First-principles data

Within mTASK, Li2MgCdBiSb in Pmm2 (+3.6% shear strain between [001] and [100]) is found to have a calculated E_g (direct) of 1.471 eV. YIn2AlN4 in Cmmm (on the lattice of ScIn2AlN4) was studied in HSE06, where its calculated E_g (direct) equals 2.025 eV. Within HSE06, AuSr2As in R-3m is found to have a calculated E_g (direct) of 0.989 eV and a hole conductivity effective mass (directional harmonic mean) of 0.661 m_e. Within HSE06, ordered PbCdS1.5Te0.5 in Cm (uniaxially strained by +0.8% along [010]) is found to have a calculated E_g (direct) of 1.766 eV, a strain energy per atom of 0.391 meV per atom and a uniaxial stress (tension positive) of 0.591 GPa. TaKF6 in P42/mcm was studied in evGW0@PBEsol, where its calculated E_g (direct) equals 11.86 eV. ordered SrS0.8Se0.2 in C2/m was studied in PBEsol, where its calculated E_g (direct) equals 2.572 eV. ZrSn2SSe5 in P3m1 was studied in r2SCAN, where its calculated E_g (direct) equals 1.293 eV. Cs5H3F2 in C2/m (under biaxial strain of +2.4% in the (001) plane) was studied in PBE0-1/3, where its calculated E_g (direct) equals 5.178 eV. Within r2SCAN+rVV10, Al2Sc5N7 in R-3m is found to have a calculated E_g (direct) of 1.682 eV. Within HSE06, KAuI2 in P63/mmc is found to have a calculated E_g (direct) of 4.113 eV. Within HSE06, Ga2CaTe4 in P-42m is found to have a calculated E_g (direct) of 1.416 eV. Within PBEsol, ZnMg2O3 in I4/mmm (+1.6% [001] uniaxial strain, lateral dimensions fixed) is found to have a calculated E_g (direct) of 3.206 eV.